First-principles data

crystal & space group & system & functional & result \\
\hline
cubic BaMoO$_3$ & - & double counting: following, bands: pbesol, kelvin: 600 & PBEsol+DMFT at 600 K & minimum of the magnetic-ion character at the VBM and at the CBM (DMFT, 0 if gapless or if the gap is set by a wide band) 0.00 % \\
Ge5C2F2 & P-3m1 & - & the learned potential PET-MAD, at its own relaxed structure and not DFT's & equilibrium volume predicted by a machine-learned interatomic potential 17.40 Å³ per atom; formation energy ΔE$_f$ with structures relaxed and evaluated by a machine-learned interatomic potential -0.010 eV per atom; ML-potential decomposition energy (negative if stable, all structures relaxed with the same potential) 720 meV per atom \\
MgMo$_2$O$_4$ & I$\bar{4}$m2 & - & r²SCAN & crystallographic density D$_x$ 6.23 g/cm^3; E$_{compound}$ − E$_{competing}$ phases 154 meV per atom; cohesive energy of the solid 5.58 eV per atom \\
CoGa$_2$Se$_3$ & R$\bar{3}$m & - & r²SCAN+rVV10 & crystallographic density D$_x$ 5.24 g/cm^3; E$_{compound}$ − E$_{competing}$ phases 60 meV per atom; cohesive energy of the solid 3.71 eV per atom \\